crystal, space group, system, theory, result
γ′-Ni₃Al (100), -, "outermost layer 2 Ni, subsurface NiAl and, on the other side, outermost layer NiAl, subsurface 2 Ni", DFT-r2SCAN, γ_avg 2.46 J/m2; average isotropic surface stress (positive = tensile) 1.8 N/m
hexagonal Zr₃Ti₃SiAs₂ (11-20), P-62m, "outermost layer Ti, subsurface 2 Zr and, on the other side, outermost layer 2 Ti, subsurface SiAs₂", DFT-r2SCAN, γ_avg 2.01 J/m2; average isotropic surface stress (positive = tensile) 1.3 N/m
tetragonal Y₅Rh₄Ir (001), P4/mmm, "outermost layer a half layer of Rh, subsurface Y, Rh, Y, Rh, Y and Ir and, on the other side, outermost layer a half layer of Rh, subsurface Y, Rh, Y and Ir", DFT-r2SCAN, γ_avg 1.65 J/m2; average isotropic surface stress (positive = tensile) -0.8 N/m
YV2Al20, Fd-3m, "(111) surface, ending in 3 Al over VAl3 and, on the other side, ending in Y over 3 Al", DFT-r2SCAN, γ_avg 1.10 J/m2; average isotropic surface stress (positive = tensile) 2.5 N/m
orthorhombic TiP₂ (001), Pnma, "outermost layer P, subsurface P and, on the other side, outermost layer P, subsurface Ti", DFT-r2SCAN, γ_avg 1.27 J/m2; average isotropic surface stress (positive = tensile) 2.1 N/m
monoclinic MoAl₄ (021), Cm, "outermost layer Al, subsurface Al and MoAl₂ and, on the other side, outermost layer Al, subsurface Al and Al", DFT-r2SCAN, γ_avg 1.54 J/m2; average isotropic surface stress (positive = tensile) 1.3 N/m
orthorhombic MnFeCuGe₂ (001), Pmma, "outermost layer 2 Cu, subsurface Fe and, on the other side, outermost layer Fe, subsurface Ge", DFT-r2SCAN, γ_avg 1.36 J/m2; average isotropic surface stress (positive = tensile) -0.2 N/m
orthorhombic V₁₂CrSi₃ (001), Pmmm, "outermost layer V, subsurface V₂Si and, on the other side, outermost layer V₂Si, subsurface V and V₂Si", DFT-r2SCAN, γ_avg 2.59 J/m2; average isotropic surface stress (positive = tensile) 1.6 N/m
LaAu3Ge, Cm, "(11-1) surface, ending in half a plane of Au over Au and Ge and, on the other side, ending in half a plane of Au over La", DFT-r2SCAN, γ_avg 0.92 J/m2; average isotropic surface stress (positive = tensile) 0.7 N/m
Heusler Ni₂TiGa (100), Fm-3m, "outermost layer TiGa, subsurface 2 Ni and, on the other side, outermost layer 2 Ni, subsurface TiGa", DFT-r2SCAN, γ_avg 2.35 J/m2; average isotropic surface stress (positive = tensile) 3.5 N/m
tetragonal YPdPt₂ (001), P4/mmm, "outermost layer YPd, subsurface 2 Pt and, on the other side, outermost layer 2 Pt, subsurface YPd", DFT-r2SCAN, γ_avg 1.91 J/m2; average isotropic surface stress (positive = tensile) 1.6 N/m
ScMgCo4, F-43m, "(110) surface, ending in ScMgCo2 over 2 Co and, on the other side, ending in 2 Co over ScMgCo2", DFT-r2SCAN, γ_avg 2.07 J/m2; average isotropic surface stress (positive = tensile) 0.9 N/m
D8m Mo₅Si₃ (110), -, "outermost layer 2 Si, subsurface 2 Mo and, on the other side, outermost layer 2 Mo, subsurface Si", DFT-r2SCAN, γ_avg 2.53 J/m2; average isotropic surface stress (positive = tensile) 3.2 N/m
Cu2ZnSnTe3Se, Cm, "(001) surface, ending in half a plane of Cu over 2 Te and, on the other side, ending in half a plane of Cu over TeSe", r²SCAN+rVV10, γ_avg 0.46 J/m2; average isotropic surface stress (positive = tensile) 0.1 N/m
tetragonal Ca₂Pt₄Ge₃Si (100), P-4m2, "outermost layer CaPt₂GeSi, subsurface CaPt₂Ge₂ and, on the other side, outermost layer CaPt₂Ge₂, subsurface CaPt₂GeSi", DFT-r2SCAN, γ_avg 0.98 J/m2; average isotropic surface stress (positive = tensile) 1.6 N/m
tetragonal LuCoC (001), P4₂/mmc, "outermost layer Lu, subsurface CoC and, on the other side, outermost layer CoC, subsurface Lu", DFT-r2SCAN, γ_avg 2.37 J/m2; average isotropic surface stress (positive = tensile) 0.5 N/m
tetragonal GdAg₂Si₂ (101), I4/mmm, "outermost layer Gd, subsurface Ag and, on the other side, outermost layer Ag, subsurface Si", DFT-r2SCAN, γ_avg 1.40 J/m2; average isotropic surface stress (positive = tensile) 0.7 N/m
α-VIr, Cmmm, "(010) surface, ending in Ir over Ir and, on the other side, ending in 2 V over Ir", DFT-r2SCAN, γ_avg 3.25 J/m2; average isotropic surface stress (positive = tensile) 1.6 N/m
orthorhombic Y₃Si₅ (031), Fdd2, "outermost layer Si, subsurface 2 Si and, on the other side, outermost layer 2 Si, subsurface 3 Y", DFT-r2SCAN, γ_avg 1.06 J/m2; average isotropic surface stress (positive = tensile) 1.0 N/m
rhombohedral Ba₂CoRhGa₆ (0001), R-3m, "outermost layer Rh, subsurface Ba and, on the other side, outermost layer Ba, subsurface 3 Ga", DFT-r2SCAN, γ_avg 1.03 J/m2; average isotropic surface stress (positive = tensile) 0.5 N/m
tetragonal TiPd₆In (101), P4/mmm, "outermost layer 1.5 Pd (out of 2 Pd), subsurface TiPd and, on the other side, outermost layer 0.5 Pd (out of 2 Pd), subsurface PdIn, 2 Pd and TiPd", DFT-r2SCAN, γ_avg 1.83 J/m2; average isotropic surface stress (positive = tensile) 1.5 N/m
Mg3W2Al18, Fd-3m, "(100) surface, ending in 4 Al over Al and, on the other side, ending in 2 Al over MgAl4", DFT-r2SCAN, γ_avg 1.21 J/m2; average isotropic surface stress (positive = tensile) 2.4 N/m
tetragonal LaRu₂GeP (001), I4mm, "outermost layer a half layer of La, subsurface P and, on the other side, outermost layer a half layer of La, subsurface Ge", DFT-r2SCAN, γ_avg 1.20 J/m2; average isotropic surface stress (positive = tensile) 1.0 N/m
orthorhombic Sr₂Au₂Bi (010), Cmmm, "outermost layer Bi, subsurface Sr and, on the other side, outermost layer Sr, subsurface Au", r²SCAN+rVV10, γ_avg 0.90 J/m2; average isotropic surface stress (positive = tensile) 0.4 N/m
cubic Mg₃ZnO₄ (110), P-43m, "outermost layer Mg₂O₂, subsurface MgZnO₂ and, on the other side, outermost layer MgZnO₂, subsurface Mg₂O₂", DFT-r2SCAN, γ_avg 1.43 J/m2; energy of filled surface states above the top of the valence band 0.53 eV; average isotropic surface stress (positive = tensile) -0.7 N/m
orthorhombic LaYbSe₃ (001), Cmcm, "outermost layer Se, subsurface Yb and, on the other side, outermost layer LaSe, subsurface Se", r²SCAN+rVV10, γ_avg 0.87 J/m2; average isotropic surface stress (positive = tensile) -0.5 N/m
triclinic C₂₈H₂₈Cu₂I₂N₆S₂ (001), P-1, "outermost layer 2 H (out of CH₂), subsurface a half layer of H, N, C, C, C, S (out of HS) and CH and, on the other side, outermost layer H (out of HS), subsurface C, H, a half layer of H, C (out of CH₂) and NI", r²SCAN+rVV10, γ_avg 0.17 J/m2; energy of filled surface states above the top of the valence band 0.32 eV; average isotropic surface stress (positive = tensile) 0.0 N/m
cubic Ti₄P₃ (310), I-43d, "outermost layer Ti, subsurface P and, on the other side, outermost layer TiP₂, subsurface Ti₄P", DFT-r2SCAN, γ_avg 1.59 J/m2; average isotropic surface stress (positive = tensile) 2.0 N/m
hexagonal Zr₂Fe₃Si (0001), P6₃/mmc, "outermost layer Si, subsurface Zr and, on the other side, outermost layer Zr, subsurface 3 Fe", DFT-r2SCAN, γ_avg 2.51 J/m2; average isotropic surface stress (positive = tensile) 3.4 N/m
hexagonal BaPd₅ (0001), P6/mmm, "outermost layer BaPd₂, subsurface 3 Pd and, on the other side, outermost layer 3 Pd, subsurface BaPd₂", DFT-r2SCAN, γ_avg 1.40 J/m2; average isotropic surface stress (positive = tensile) 1.3 N/m
orthorhombic NdYbS₃ (001), Cmcm, "outermost layer S, subsurface Yb and, on the other side, outermost layer NdS, subsurface S", DFT-r2SCAN, γ_avg 0.84 J/m2; average isotropic surface stress (positive = tensile) -0.8 N/m
La4Bi2O9, P1, "(100) surface, ending in O over O and Bi and, on the other side, ending in O over O and La", DFT-r2SCAN, γ_avg 0.76 J/m2; average isotropic surface stress (positive = tensile) -0.6 N/m